Compound	Space group	Theory	Remark	ΔE_mix vs. Cmmm Ba2SrTi3O9 and Cmmm Ba2SrHf3O9 [meV/atom]
Ba2SrHf2TiO9	Cmmm	r²SCAN	doubtful: the cell and its end members may not have kept one structure	4.801